Computed values

| Compound | System | Theory | Remark | d-projected spin magnetization within the atom's PAW sphere [electrons] |
|---|---|---|---|---|
| rutile titania | mercury incorporated on the titanium sublattice (Hg(Ti)), charge -1, spin 1/2, about Ci symmetry, nucleus: Ti with 6 O at 1.83 to 2.00 Å, 3.0 Å from the atom with the most spin, mean of 2 alike | HSE06 | this charge is never the stable one | -0.011 |